Computed values

According to GW (G₀W₀@r²SCAN), As5 Ga3 Sb2 [Imm2] has a calculated band gap of 1.22 eV.
At the DFT (r2SCAN) level, La1 O1 S2 Sc1 [P4/nmm] shows a formation enthalpy of -2.78 eV atom⁻¹.
According to HSE06+BSE, Al1 Bi2 La1 O6 [R3] has a 589 nm reflectivity of 19.16 % and a refractive index at 589 nm of 2.557.
At the hybrid DFT (HSE06) level, SrNiSO6 [P312] (-0.5% biaxial strain in the (0001) plane) shows an average electron effective mass of 2.94 mₑ.